Within ωB97M-V//r²SCAN+rVV10, SiH3(NEt2) adsorbed on Si(100)-(2×1), with one H on each dimer atom (coverage 0.85 per nm², intact) (remark: not checked against measurements) is found to have an adsorption energy E$_{ads}$ (negative = exothermic) of -0.59 eV.
oxygen interstitial close to the amorphous HfO$_{2}$/amorphous InGaZn$_{4}$O$_{7}$ interface (3.3 Å into the amorphous InGaZn4O7 from interface 1, bonded to 1 O + 2 Zn at charge 0, bonded to 1 Hf + 3 Zn at charge -2) was studied in r2SCAN (remark: one site in one model; shallow levels aren't counted; includes a wider rearrangement of the stack; the defect moves or rebonds away from this site; its depth differs with its charge), where its equilibrium charge state for E$_{F}$ = E$_{VBM}$ of a-InGaZn$_{4}$O$_{7}$ equals 0.00 e and its stable charge state with the Fermi level at the conduction band minimum of a-InGaZn$_{4}$O$_{7}$ equals -2 e.
Within transition-state theory on ωB97M-V//r²SCAN+rVV10, the reaction N-H* + MoO2Cl2 → N-MoO2Cl* + HCl at a full inhibitor layer of CF3COOH (bound by CF3COOH + NH2* → C2O2F3* + NH3; 3.4 per nm²) on amorphous Si$_{3}$N$_{4}$ with 4.3 NH$_{2}$ and 4.3 NH per 100 Å² of surface (1.16 nm² cell, gas at 10 Pa) (remark: not checked against measurements; its edge-sharing tetrahedra may be unusually reactive; one patch of a glass that a learned potential made; the slab has a lower form; with estimated vibrations) is found to have a log10 of net reaction events per site per second at 250 °C, disregarding competing reactions of -6.3, a log10 of net reaction events per site per second at 400 °C, disregarding competing reactions of -5.0 and a log10 of net reaction events per site per second at 550 °C, disregarding competing reactions of -4.2.
Within harmonic transition-state theory on RPBE//rev-vdW-DF2, the reaction Mo(Cp)* + O* → Mo* + cyclo[CH(O)CHCHCHCH]* on Mo(110) (remark: the saddle has no imaginary mode on a rigid slab; the saddle is only one stage's, and another may be higher; a lower path, on which other bonds change too, may exist; the barrier may be far too high, as the path may not begin at the reactant's lowest pose; DFT didn't follow the whole path) is found to have a log₁₀(k$_{1}$/s⁻¹), forward step, per site with θ = 1 for each adsorbed reactant, T = 200 °C of -13.1, a log₁₀(k$_{1}$/s⁻¹), forward step, per site with θ = 1 for each adsorbed reactant, T = 300 °C of -8.7, a log₁₀(k$_{1}$/s⁻¹), forward step, per site with θ = 1 for each adsorbed reactant, T = 400 °C of -5.7 and a common logarithm of the rate constant of the back reaction in s⁻¹ per site, at 300 °C and unit coverages of 5.6.
A vacant zirconium site in monoclinic zirconium oxide in P2$_{1}$/c (charge -3, spin 1/2, about C1 symmetry) was studied in PBEsol on HSE06 geometries (remark: this charge is never the stable one), where its net unpaired spin on all oxygen atoms combined equals 1.02 electrons and its net unpaired spin on all zirconium atoms combined equals -0.02 electrons.
Within PBE0-D3(BJ)//ωB97X-D3(BJ), the gas-phase dissociative ionization e⁻ + VS2 → VS + S⁺ + 2 e⁻ (remark: not checked against measurements) is found to have a thermodynamic threshold (T = 0 K) of 14.23 eV.
The recoil ejection of Cl from the surface of initially bare W(110), then modified (added Cl: 4.7 per nm²) (kick along the outward normal to the Cl atom, which has 3 Cl-W bonds to the surface and is outermost, 0.85 nm² cell at 0 K, one trajectory after a recoil of 4.457 eV) was studied in r²SCAN molecular dynamics, where its Cl height change z(10.52 fs) − z(0) equals 0.50 angstrom, its Cl height change z(23.13 fs) − z(0) equals 1.04 angstrom, its Cl height change z(38.07 fs) − z(0) equals 1.57 angstrom, its Cl height change z(52.86 fs) − z(0) equals 2.01 angstrom, its Cl height change z(73.99 fs) − z(0) equals 2.54 angstrom and its Cl height change z(98.76 fs) − z(0) equals 3.07 angstrom.
the surface reaction C$_{2}$H$_{5}$_ads → CH$_{3}$CH_ads + H_ads on TiN(100), N/Ti termination was studied in RPBE//rev-vdW-DF2, where its forward activation barrier from the adsorbed reactant equals 2.21 eV.
a dopant–vacancy pair (Y on the Hf site, O vacancy) at the head-to-tail 90° (011) domain wall in the Pca21 phase of Hf$_{0.5}$Zr$_{0.5}$O$_{2}$ (a twin that exchanges b and c, by the operation (a,c,b), cations ordered in planes that alternate along a, charge +1, defect at (0, 0, 0) and (0.25, -0.25, -0.25) of the non-polar parent's cell, 3-fold O site, one defect per 75 Å² of wall, wall moving with oxygen staying in its cation tetrahedron) was studied in LDA on r²SCAN+rVV10 geometries (remark: not checked against measurements), where its intrinsic domain-wall motion barrier (no defect) for the same wall area equals 0.088 eV.
gaseous SbCl3(NH3) (name: amminetrichloroantimony) was studied in ωB97X-D3(BJ), where its smallest antimony–chlorine internuclear separation (central atom to ligand) equals 2.339 angstrom, its maximum Sb–Cl distance (central atom to ligand) equals 2.365 angstrom, its Sb–N distance equals 2.667 angstrom, its minimum Cl-Sb-Cl angle equals 93 degrees, its max. bond angle Cl-Sb-Cl equals 98 degrees and its minimum bond angle θ(Cl–Sb–N) equals 77 degrees.
Within r²SCAN ΔSCF, a vacancy of N in wurtzite AlN in P63mc (charge +3, atom: N with 5 Al at 1.93 to 2.20 Å, 4.8 Å from the defect) (remark: such values missed their lab check) is found to have a N 1s core-level shift relative to the perfect crystal of 1.75 eV, an initial-state component of the nitrogen 1s XPS chemical shift, referenced to the defect-free host of 1.89 eV and a screening contribution to the N 1s binding-energy shift with respect to the pristine crystal of -0.14 eV.
The reaction O-H* + RuCp2 → O-Ru(C5H5)* + CpH (RuCp2 = bis(cyclopentadienyl)ruthenium) on a-Al$_{2}$O$_{3}$ with a surface OH coverage of 7.2 per nm² (1.11 nm² cell, gas at 10 Pa) was studied in transition-state theory on HSE06-D3(BJ)//r²SCAN+rVV10 (remark: r2SCAN+rVV10 missed its lab check on sticking probabilities; one patch of a glass that a learned potential made; the slab has a lower form), where its log10 of net reaction events per site per second at 150 °C, disregarding competing reactions equals -17.2, its log10 of net reaction events per site per second at 250 °C, disregarding competing reactions equals -14.0, its log10 of net reaction events per site per second at 350 °C, disregarding competing reactions equals -11.9 and its log10 of net reaction events per site per second at 450 °C, disregarding competing reactions equals -10.3.